Computed values

bare β-Ga2O3(010), ordered monolayer of the sulfonic acid C8H18O3S (R-SO3H → RSO3* + H*, R = octyl, H* on a surface anion), 3-molecule cell, 4.37 molecules/nm² by rev-vdW-DF2 → no. of gauche bonds in tails 0 per cell, average number of bonds anchoring the adsorbate to the surface 1.33 per molecule, avg. bond length, adsorbate O to substrate Ga 1.97 Å
amorphous InGaO_x (In/Ga = 1/5), O atom (bonded to 1 In and 2 Ga at 1.88 to 2.16 Å), pristine, quenched model 3 by r2SCAN meta-GGA (remark: such values missed their lab check; a learned potential made the glass) → C_Q(¹⁷O) 6.58 MHz, EFG asymmetry parameter η 0.30
amorphous SiO2 with one OH group to six Si (modelled as Si36O75H6), reaction Si-OH + HBr → Si-Br + H2O of one molecule with one Si-OH bond, at one 1.61 Å bond picked for a low transition state, with the attacked Si bonded to 4 O, and the leaving O to 1 H and 1 Si at an angle of 125° to the bond by r2SCAN+rVV10 (remark: this method missed its lab check on reaction energies; the glass is a bond-switching model) → reaction free energy (25 °C, 1 bar of each gas, by-product in the gas phase) 0.63 eV, reaction free energy (400 °C, 1 bar of each gas, by-product in the gas phase) 0.61 eV, reaction free energy (900 °C, 1 bar of each gas, by-product in the gas phase) 0.61 eV
α-cristobalite SiO2(101) surface with 4.9 single silanol groups per nm², band of the torsion of OH bonded to Si (one mode per cell) at the reacting site before the step Hf-O-H* + ZnEt2 → Hf-O-ZnEt* + C2H6 (earlier: HfCl4 binds at O-H and loses Cl as HCl, then H2O replaces the grafted group's Cl with OH, releasing HCl (three times)), in-plane cell area of 1.6 nm² by DFT (PBEsol) (remark: not checked against measurements; rough, from few k-points) → in-plane infrared intensity Ix + Iy per cell 69 km/mol
(100) germanium with a 2×1 dimer reconstruction and every dimer atom singly H-terminated, etch step (*Ge)2(*GeH)GeBr + HCl(g) → (*Ge)2GeBrCl + *GeH2 (HCl breaking the Ge-Ge dimer bond), simulation cell of 1.28 nm² by HSE06-D3(BJ)//r2SCAN+rVV10 with a ωB97M-V cluster correction (remark: not checked against measurements) → energy change on adsorption of the intact reactant (negative if bound) -0.23 eV, energy of reaction (infinitely separated reactants to product) 0.05 eV
TiSi [Pnma, #62], Hf diffusing by the vacancy mechanism, substituting for Ti, with an Ti vacancy partner, cell setting b < c < a by optB86b-vdW on r2SCAN geometries (remark: not checked against measurements; activation energies built on it missed their lab check) → diffusion barrier along [010] 3.42 eV, upper bound on the migration barrier for three-dimensional diffusion 3.95 eV, energy of the highest solute–vacancy exchange transition state above the lowest-energy solute–vacancy pair 3.21 eV
bixbyite In2O3, C at the O position complexed with H at an interstitial site, charge 0, spin 1/2, about C1 symmetry, nucleus: In with 5 O at 2.15 to 2.26 Å, 1 C at 2.16 Å and 1 H at 2.41 Å, 2.16 Å from the atom with the most spin by HSE06 hybrid DFT (remark: this charge is never the stable one) → quadrupolar coupling constant CQ of ¹¹⁵In -310 MHz, EFG asymmetry parameter η 0.05, atomic spin population (Voronoi partitioning) 0.010 electrons, Ns↑ − Ns↓ in the atom's PAW sphere -0.003 electrons, atomic p spin population ρp (PAW sphere) 0.004 electrons, d contribution to the site's PAW-sphere spin magnetisation 0.007 electrons
gaseous VCl3(NHtBu), name: (tert-butylamido)trichlorovanadium by binary-encounter-Bethe (BEB) theory on G0W0 levels//ωB97X-D3(BJ) (remark: not checked against measurements) → maximum total electron-impact ionization cross section 27.4 Å², electron energy at which the ionization cross section peaks 74 eV
sapphire (Al2O3), Mg at the Al position complexed with Mg at the Al position, charge -1, spin 1/2, about C1 symmetry, nucleus: O with 3 Al at 1.84 to 1.92 Å and 1 Mg at 2.13 Å, 2.55 Å from the atom with the most spin by r2SCAN on HSE06 geometries → e²qQ/h for ¹⁷O 3.32 MHz, atomic spin population (Voronoi partitioning) 0.058 electrons
InAl3P4 [P-43m, #215], Ti at an interstitial site, atomically ordered alloy by DD-RSH-CAM (remark: a lower state may be missing; this method missed its lab check on levels) → ZPL energy for electron capture by the +2 charge state 1.35 eV, E_rel (e⁻ capture at q = +2) 0.16 eV, average phonon energy for electron capture in charge state +2 41 meV, S (Huang–Rhys, lower bound) for e⁻ capture at q = +2 4.0, classical energy barrier to non-radiative electron capture by the defect in charge state +2 2.16 eV, vertical emission energy for radiative electron capture by the +2 state 1.19 eV
HfSiO4 [I41/amd], B on Si's site next to F on O's site, charge +1, spin 1/2, about Cs symmetry, nucleus: O with 1 B at 1.35 Å and 2 Hf at 2.19 to 2.31 Å, 2.41 Å from the atom with the most spin, mean of 2 alike by r2SCAN on HSE06 geometries → e²qQ/h for ¹⁷O -2.82 MHz, atomic spin population (Voronoi partitioning) 0.096 electrons
the CsCl-type IrAl(110) / one sheet of graphene / CsCl-type IrAl(110) junction, listed from the bottom up, matched at 4:10:4 surface cells, strained by up to 1.4%, each crystal's close-packed rows turned from the last one's by 6° then 6°, taking the sheet's zigzag rows by r2SCAN+rVV10 (remark: an idealized interface) → interlayer spacing (between the graphene and the upper IrAl) 3.57 Å, shortest C-Al distance (between the graphene and the upper IrAl) 3.49 Å, shortest C-Ir distance (between the graphene and the upper IrAl) 3.69 Å
amorphous In-Ga-Zn oxide (In:Ga:Zn = 10:1:1), O atom (bonded to 2 In and 1 Ga; 2.74 Å from the defect) at an O vacancy with one H 2.1 Å away (charge -1; as H on metal; the missing O was bonded to 3 In and 1 Zn; the metals nearest to the vacant site are In at 1.6 Å, In at 1.8 Å, Zn at 2.4 Å, In at 2.8 Å and In at 3.5 Å) by HSE06 on r2SCAN geometries (remark: such values missed their lab check; a learned potential made the glass; it may ionize in a larger cell; metals trap two of the electrons, and in HSE06 such forms are almost never as stable as charge +1) → C_Q(¹⁷O) 3.85 MHz
IrO2 [P42/mnm], S migration by the interstitial mechanism, at rest S takes a site of O and pushes that atom out by RPBE on rescaled r2SCAN geometries (remark: not checked against measurements) → classical energy barrier to three-dimensional migration (no ZPE) 1.93 eV, Em for 3D diffusion (incl. r2SCAN ZPE) 1.91 eV
hydroxylated monoclinic HfO2(-111) with terminal and bridging OH densities of 2.3 and 2.3 nm⁻² respectively, band of the O-H stretch of hydrogen-bonded OH bonded to two Hf (2 modes per cell) at the reacting site before the step O-H* + ZrCl4 → O-ZrCl3* + HCl, in-plane cell area of 1.3 nm² by DFT (PBEsol) → mean length of the bonds involved in the stretch 1.029 Å
otherwise clean Si(001)-(2×1) with rebonded SB step edges, reaction Cl* + H* → HCl(g) (recombinative desorption) at the two atoms of the upper terrace's last dimer (Ge-Cl and Ge-H), A = 4.73 nm² per surface cell by HSE06-D3(BJ)//r2SCAN+rVV10 (remark: not checked against measurements; a structure isn't fully relaxed; the steps were kept buckled, though a level form with spins is lower in some methods) → reaction energy with products at infinite separation 1.89 eV, pre-desorption reaction energy (to adsorbed products) 1.72 eV, E_des of the gaseous product 0.17 eV
grain boundary diffusion of Ru along the Σ5 (310)[001] symmetric tilt grain boundary in fcc Cu by r2SCAN meta-GGA (remark: this method missed its lab check) → energy of the segregated solute minus that at its most stable site in bulk Cu -0.28 eV
amorphous-phase La2Si2O7, reaction Si-O + HBr → Si-Br + H-O of one molecule with one Si-O bond, one representative site, d(Si–O) = 1.66 Å, ∠Si–O–Si = 118°, attacked Si bound to 4 O, leaving O to 2 Si by PBE0-D3(BJ) on r2SCAN+rVV10 geometries (remark: barely checked against measurements; a learned potential made the glass; other bonds change too; probably about 0.2 eV too low, to judge by coupled cluster on molecules; the search is unsure in glasses with a metal; the highest of 3 saddles; includes the molecule's move from another atom, where it may react more easily; next to no barrier is left with zero-point energy; a higher saddle may lie on the way) → transition-state energy above the molecule's lowest state beside the bond -0.08 eV
4H-SiC [P6_3mc, #186], Al at the Si position complexed with B at the C position, 4H polytype, charge +1, spin 1/2, on the hexagonal site of Si and the quasi-cubic site of C, about Cs symmetry, nucleus: C with 4 Si at 1.89 to 1.91 Å, 2.85 Å from the atom with the most spin, mean of 2 alike by HSE06 hybrid DFT (remark: this charge is never the stable one; probably depends on the cell's size) → A_iso(¹³C) 5.88 MHz, axial component b of the carbon-13 hyperfine tensor (A∥ = a + 2b) 4.27 MHz, atomic spin population (Voronoi partitioning) 0.039 electrons, Ns↑ − Ns↓ in the atom's PAW sphere 0.002 electrons, atomic p spin population ρp (PAW sphere) 0.024 electrons
wurtzite GaN [P6_3mc, #186], Li at the Ga position complexed with F at an interstitial site, spin-polarized, total moment 1 μB at charge state 0 and 0 μB at charge state -1 by HSE06 hybrid DFT (remark: the same atoms are lower as another defect) → (-1/0) defect level above the top of the valence band 1.02 eV, (-1/0) defect level below the bottom of the conduction band 2.19 eV
H-doped cubic SrTiO3 (Pm-3m) with 1.23% of the O sites substituted (6.2×10²⁰ cm⁻³), periodic array of neutral dopants, at the undoped r2SCAN lattice, site symmetry 4/mmm by r2SCAN meta-GGA (remark: not checked against measurements) → mean radius R1 of the first coordination shell of H 2.021 Å, magnitude of the H off-centring from the lattice site 0.00 Å, average first-shell distance around the replaced atom in the undoped lattice 1.953 Å
cubic diamond (C), lattice vacancy complexed with H at an interstitial site, spin-polarized, total moment 1 μB at charge state 0 and 2 μB at charge state -1 by r2SCAN meta-GGA (remark: may be a broken-symmetry spin state) → mass-weighted atomic displacement between the relaxed 0 and -1 charge states 0.33 amu^½ Å, largest atom displacement on changing charge state, 0/-1 0.05 Å
non-crystalline InGaZnO4 formed by cooling at 270 kelvin per picosecond, O atom (bonded to 3 In and 1 Ga; to 2 In and 1 Ga without the defect; 3.56 Å from the defect) at an O vacancy holding one H (charge -1; as H on metal; the missing O was bonded to 1 In, 1 Ga and 2 Zn; nearest metals Ga at 1.7 Å, Zn at 1.9 Å, In at 2.1 Å, Zn at 2.2 Å and Zn at 3.4 Å) by r2SCAN meta-GGA (remark: such values missed their lab check; a learned potential made the glass; metals trap two of the electrons, and in HSE06 such forms are almost never as stable as charge +1) → C_Q(¹⁷O) 3.20 MHz, EFG asymmetry parameter η 0.37
the reaction SiH4* + I* → SiH3* + HI* on Si-terminated hexagonal MoSi2(10-11) by r2SCAN+rVV10//rev-vdW-DF2 (remark: the same calculation in rev-vdW-DF2 missed its lab check; the surface itself rearranges; only an estimate, as no saddle converged) → reaction barrier referenced to the separately adsorbed reactants 1.50 eV
splitting of surface-bound SiH3Cl into adsorbed SiH2Cl and one hydrogen adatom on the silicon-terminated (110) face of Mo3Si precovered with 7.4 bromine atoms per square nanometer, in-plane cell area 1.35 nm² by harmonic transition-state theory on optB88-vdW//rev-vdW-DF2 (remark: the same calculation in rev-vdW-DF2 missed its lab check on clean surfaces' barriers; the layer rearranges into a higher form than its reference, and a lower one may exist) → log10 kf(200 °C) in s⁻¹ 0.2, log10 kf(300 °C) in s⁻¹ 2.1, log10 kf(400 °C) in s⁻¹ 3.4, log10 of the reverse rate constant in s⁻¹ at 300 °C, per site at unit coverages 9.9, log10(sr) at 300 °C, with sr the reactive sticking coefficient without blocking by the layer -10.0
V2AlC [P6_3/mmc, #194], diffusion of interstitial Mo by r2SCAN meta-GGA (remark: not checked against measurements) → migration barrier within the (001) plane 0.89 eV, upper bound on the migration barrier for three-dimensional diffusion 5.80 eV, formation energy of the highest transition state for Mo migration, referenced to bulk Mo 5.41 eV
rutile TiO2, Mo at the Ti position, charge 0, spin 1, about C2h symmetry, nucleus: Mo with 6 O at 1.97 to 2.05 Å, part of the defect and with the most spin by r2SCAN on HSE06 geometries (remark: not checked against measurements) → eQV_zz/h for ⁹⁵Mo 3.42 MHz
product complex for the gas-phase ligand-exchange reaction Rh(CH3)3F3 + Al(CH3)3 → Rh(CH3)4F2 + Al(CH3)2F, multiplicity: doublet by ωB97X-D3(BJ) → Al–F separation for the bond created by the reaction 1.80 Å, Mayer bond order of the Al–F bond formed in the reaction 0.59
the aqueous cleavage of the Si-Si bond of SiH3-SiH3 (a cluster model of silicon) by F⁻, 6 further explicit waters, etchant at 1 mol/L, associative path by ωB97M-V/SMD//B3LYP-D4 (remark: this method missed its lab check; the change with temperature is unreliable; rough, as its top isn't a saddle) → overall free-energy barrier ΔG‡ (80 °C, largest climb from the reactants or any earlier minimum) 87.6 kJ mol⁻¹, log10 of the per-bond transition state theory rate in s⁻¹ at 80 °C in 1 M etchant -0.1
LiIr3 [Imm2, #44] by RPBE (remark: not checked against measurements) → specific Sharvin conductance, (111) plane 1.08 ×10¹⁵ S/m², mean ballistic G/A, averaged over all planes 0.950 ×10¹⁵ S/m²
Si52N56H16 supercell representing Si-rich amorphous SiN:H with 13 at% H, reaction Si-H + NH3 → Si-NH2 + H2 of one molecule with one Si-H bond, typical Si–H bond (1.49 Å), Si coordinated by 1 H + 2 N + 1 Si, leaving H bonded to 1 Si by r2SCAN on r2SCAN+rVV10 geometries (remark: not checked against measurements; the glass is a bond-switching model) → initial-state energy (molecule next to the bond) referenced to the free gas and the bare glass 1.26 eV
SiO2 on the polar planes of SiC (4H polytype), C atom (bonded to 3 Si at 1.79 to 1.80 Å; 2.3 Å from the defect's centre; 1.0 Å into the 4H-SiC from the interface at the Si face (0001) of 4H-SiC) at a Si vacancy with added 3 H (charge -1; 3.4 Å into the 4H-SiC from the interface at the Si face (0001) of 4H-SiC) in a stack by HSE06 ΔSCF (remark: atoms' shifts narrowly missed their lab check; one small model of the interface) → EB(C 1s) − ⟨EB⟩(C 1s inside defect-free 4H-SiC) -1.90 eV